Within DFT (r2SCAN), K3NaF4 (space group R-3m) is found to have a volume of 17.0 Å³ per atom.